Task: estimate the vdW-DF-cx result for Sn2PtS6 [C2/m] (remark: doubtful: it includes the strain energy of another functional's geometry).
Answer: ΔHf -0.53 eV atom⁻¹

Task: estimate the DFT (PBEsol) result for SrPd3Cu2 [P6/mmm] (remark: without LO-TO splitting).
Answer: highest-frequency Γ mode without LO–TO splitting 262 cm^-1